Computed values

r2SCAN+U shifted to the HSE06 gap run on PbUF6 (space group Cmme) finished: E_onset (direct absorption, α = 1/μm) = 3.42 eV, calculated blueshift of the absorption onset from the bandgap = 0.05 eV, E_onset (direct absorption, α = 10/μm) = 6.38 eV, absorption coefficient at 589 nm from direct transitions = 0.00 per μm, photovoltaic efficiency limit of a 0.5 μm film from direct optical transitions = 0.6 %
r2SCAN shifted to the HSE06 gap run on calcium niobium oxide (Ca4Nb2O9) (space group P1) finished: E_onset (direct absorption, α = 1/μm) = 4.74 eV, calculated blueshift of the absorption onset from the bandgap = 0.66 eV, E_onset (direct absorption, α = 10/μm) = 5.18 eV, absorption coefficient at 589 nm from direct transitions = 0.00 per μm, photovoltaic efficiency limit of a 0.5 μm film from direct optical transitions = 0.0 %
r2SCAN shifted to the HSE06 gap run on cesium potassium calcium hydride (CsKCaH4) (space group I4mm) finished: E_onset (direct absorption, α = 1/μm) = 4.22 eV, calculated blueshift of the absorption onset from the bandgap = 0.00 eV, E_onset (direct absorption, α = 10/μm) = 4.53 eV, absorption coefficient at 589 nm from direct transitions = 0.00 per μm, photovoltaic efficiency limit of a 0.5 μm film from direct optical transitions = 0.0 %
r2SCAN+rVV10 shifted to the HSE06 gap run on CHCl3 (space group Pnma) finished: E_onset (direct absorption, α = 1/μm) = 6.50 eV, calculated blueshift of the absorption onset from the bandgap = 0.28 eV, E_onset (direct absorption, α = 10/μm) = 6.89 eV, absorption coefficient at 589 nm from direct transitions = 0.00 per μm, photovoltaic efficiency limit of a 0.5 μm film from direct optical transitions = 0.0 %